Calculations on kesterite Ag2ZnSnTe4 (+2.25% biaxial strain in (001), no Poisson relaxation) with PBEsol yield a lowest optical phonon at the zone centre (negative if imaginary) of 34.49 cm⁻¹.
Calculations on Fr2Rb4I5Br in C2/m with r2SCAN yield a mean distance from Br to its 6 nearest neighbours of 3.571 Å and a mean distance from I to its 6 nearest neighbours of 3.790 Å.
Calculations on Ga2AlBSb4 in P3m1 with PBEsol yield a density of states within about 0.2 eV of the Fermi level of 0.056 states/eV per atom.
Calculations on TeO3 in R-3c (-3% biaxial strain in the (0001) plane, other dimensions held) with r2SCAN yield a mean distance to the nearest neighbour of 1.901 Å, a shortest distance from Te to its first shell of neighbours of 1.901 Å and a longest distance from Te to its first shell of neighbours of 1.901 Å.